First-principles data

Crystal  Space group  Case  Method  Remark  Result
IrAs3  Im-3  Sb substituting for As, 1 in 24  r2SCAN+SOC  -  substitution energy 0.48 eV
La4Co2Zn3  P2/m  -  MS1  -  density of states within about 0.4 eV of the Fermi level 0.799 states/eV per atom
Al<sub>2</sub>CdZnCu<sub>4</sub>Te<sub>8</sub>  Amm2  -  PET-OMat-S (machine-learned potential)  -  bulk modulus 48 GPa
In<sub>2</sub>AlGa<sub>6</sub>Ag<sub>3</sub>La<sub>3</sub>  F222  -  PBEsol  -  energy of formation -0.53 eV/atom
Sr2CoO2Br2  I4/mmm  P substituting for O, 1 in 10  LDA  doubtful: it includes the strain energy of another functional's geometry  substitution energy 5.41 eV
V10Co  C2/m  (100) surface, 10.4 Å film  HSE06  -  density of states within about 0.2 eV of the Fermi level 0.732 states/eV per atom
Al<sub>2</sub>Pt<sub>2</sub>Ba  P4/nmm  -  r2SCAN+SOC  -  calculated band gap 0.00 eV
PdFe<sub>2</sub>B<sub>2</sub>  P4/mbm  -  WC  -  net moment 0.81 μB/atom
Au<sub>2</sub>VNb<sub>2</sub>  I4/mmm  -  r2SCAN+rVV10  -  density of states within about 0.4 eV of the Fermi level 0.691 states/eV per atom
rock-salt tantalum carbide  Fm-3m  substitutional scandium on the tantalum site, 1-in-27 replacement  HSE06  -  substitution energy -1.09 eV
Hf3Ti2S2Se8  C2/m  -  r2SCAN+D3(BJ)  -  lattice constant a 13.65 Å; lattice constant b 3.652 Å; lattice constant c 14.10 Å
TiNb<sub>2</sub>Ta<sub>3</sub>C<sub>6</sub>  P-1  neutral carbon-site vacancy (next to 3 Nb and 3 Ta), 24-atom cell, chemical potentials of the pure elements  PET-OMat-S (machine-learned potential)  -  defect formation energy 0.22 eV
AlZnCuY<sub>3</sub>Mg<sub>3</sub>  P-6  substitutional lutetium on the yttrium site, 1-in-9 replacement  r2SCAN  -  lattice constant a 7.463 Å; lattice constant c 4.186 Å; mean distance from the doped site to its 11 nearest neighbours 3.217 Å; change in volume per atom -0.691 %
SnSc<sub>3</sub>O  P4/mbm  -  HSE06  doubtful: it includes the strain energy of another functional's geometry  energy of formation -1.56 eV/atom
RhCs<sub>2</sub>F<sub>4</sub>Cl<sub>2</sub>(100) surface  I4/mmm  10.4 Å thin film  HSE03  -  electron affinity 5.62 eV
Mg2AsSb3  Cmc21  -  PBEsol  -  reflectance at 589 nm 38.85 %; refractive index at 589 nm 3.699; extinction coefficient at 589 nm 1.454; refractive index at 193 nm 0.914; extinction coefficient at 193 nm 2.272